DFT results

matlockite-type BaFBr [P4/nmm], -2.4% uniaxial strain along [110] by PBEsol -> total (electronic + ionic) dielectric constant 8.9
Al$_2$PAs [R3m, No. 160], under biaxial strain of +1% in the (0001) plane, other dimensions fixed by PBEsol -> total (electronic + ionic) dielectric constant 11.2
anatase-type SnO2 [I41/amd], +2.4% biaxial strain in the (001) plane, other dimensions held by revPBE+D3(BJ) -> total (electronic + ionic) dielectric constant 11.1 [observed: unstrained SnO2 (P42/mnm): static permittivity 9 (ceramic)]
B1 CsH by PBEsol -> total (electronic + ionic) dielectric constant 9.7
ilmenite-type LiAsO$_3$ by PBEsol -> total (electronic + ionic) dielectric constant 10.5
wurtzite ZnSe, +1% uniaxial strain parallel to [0001] by PBEsol (remark: doubtful) -> total (electronic + ionic) dielectric constant 10.1 [observed: unstrained ZnSe (cubic, F-43m): static permittivity 9.1 (300 K)]
3R-WS$_2$ [R3m, No. 160], under biaxial strain of -2.25% in the (0001) plane, other dimensions fixed by PBE+D3(BJ) -> total (electronic + ionic) dielectric constant 11.9
AlAs, at p = 2 GPa by PBE+D3(BJ) -> total (electronic + ionic) dielectric constant 11.1 [observed: AlAs (zincblende, F-43m) at ambient pressure: static permittivity 10.1 (300 K)]
GaAl2N3 [Immm], +1.6% uniaxial strain along [100] by PBEsol -> total (electronic + ionic) dielectric constant 27.6
MgZnO2 [R3m], +1.6% biaxial strain in the (0001) plane, other dimensions held by PBE -> total (electronic + ionic) dielectric constant 8.3
Cs$_4$ZrGeCl$_{12}$ [R$\bar{3}$m, No. 166] by PBEsol -> total (electronic + ionic) dielectric constant 6.4
SnSiO$_4$ [Cmmm, No. 65], strained +2.25% in shear between [001] and [010] by r2SCAN -> total (electronic + ionic) dielectric constant 12.6
rock-salt NaBr [Fm-3m] by PBE -> total (electronic + ionic) dielectric constant 7.0 [observed: static permittivity 5.99 (NaCl structure)]
thorianite (ThO$_2$), under biaxial strain of +2% in the (001) plane, other dimensions fixed by r2SCAN -> total (electronic + ionic) dielectric constant 24.5 [observed: unstrained ThO2 (Fm-3m): static permittivity 18.9 (298 K)]
tetragonal PbTiO3 [P4mm], +1.6% biaxial strain in the (001) plane by PBEsol (remark: doubtful) -> total (electronic + ionic) dielectric constant 312.2 [observed: unstrained PbTiO3 (P4mm): static permittivity 200 (ceramic, approximate)]
LuYO$_3$ [P3m1, No. 156], cell parameters taken from LaYO$_3$ by PBEsol -> total (electronic + ionic) dielectric constant 67.3